Simulation summary

GGA-PBEsol run on Zn2SeTe [Pmn21], (100) surface, 8.3 Å film finished: mean distance to the nearest neighbour = 2.446 Å, distance between the film's outermost nuclei = 6.870 Å, shortest distance between two atoms = 2.368 Å
SevenNet-0 (machine-learned potential) run on ZrNi4As2 [P42/mnm], (001) surface, 3.7 Å film finished: surface energy = 1.59 J/m2
GGA-PBEsol run on niobium pentoxide [#59], (0 1 0) surface plane, t_film = 12.9 Å finished: mean distance to the nearest neighbour = 1.865 Å, distance between the film's outermost nuclei = 10.97 Å, shortest distance between two atoms = 1.791 Å
r²SCAN run on MgZnO2 [R-3m], Au substituting for Zn, under -1.5% of biaxial strain in the (0001) plane ({111} on the underlying cubic axes), 12.5% Au finished: computed gap between filled and empty levels = 0.785 eV
GGA-PBE run on YB2C2 [C2/m], O substituting for B, 1 in 12 finished: density of states within about 0.4 eV of the Fermi level = 0.136 states/eV per atom
DFT-LDA run on zincblende indium antimonide, (1 1 0) surface plane, t_film = 9.1 Å finished: mean distance to the nearest neighbour = 2.782 Å, distance between the film's outermost nuclei = 7.459 Å, shortest distance between two atoms = 2.770 Å
r2SCAN+D4 run on potassium iodide, slab cut parallel to the (001) plane, ~10 Å thick finished: computed smallest direct gap = 4.765 eV
r2SCAN+rVV10 run on thallium(I) oxide [#166], isolated sheet, layer count 2 finished: electron affinity = 3.93 eV
GGA-PBEsol run on titanium monoboride [#62], (0 0 1) surface plane, t_film = 4.5 Å finished: work function = 3.90 eV
GGA-PBEsol run on MoSi₄C₅ [#156], neutral point defect v_C (site 3 of 5), pure-element reservoirs, 40-atom supercell finished: defect formation energy = 2.92 eV
GGA-PBEsol run on TlLi₃Te₃ [#221] finished: volume = 30.3 Å³/atom
GGA-PBEsol run on Au₂In₃CuNi₆ [#25] finished: density = 10.20 g/cm³, mean distance to the nearest neighbour = 2.489 Å, lattice constant a = 4.271 Å, lattice constant b = 5.041 Å, lattice constant c = 8.728 Å, mean distance from In to its 6 nearest neighbours = 2.604 Å
HSE06@PBE run on silver chloride, slab cut parallel to the (001) plane, approximately 11 Å thick, with Na on the outermost Ag sites finished: electron affinity = 2.69 eV
GGA-PBEsol run on Ga2NAs [P3m1], (11-20) surface, 3.6 Å film finished: electron affinity = 3.28 eV
PBE+D3(BJ) run on antimony trisulfide [#12], point defect As_S (3-fold site), 1-in-18 replacement finished: substitution energy = 1.29 eV
PET-OMat-S (machine-learned potential) run on marcasite-type ruthenium diantimonide [#58], (1 0 0) surface plane, t_film = 15.0 Å finished: surface energy = 1.56 J/m2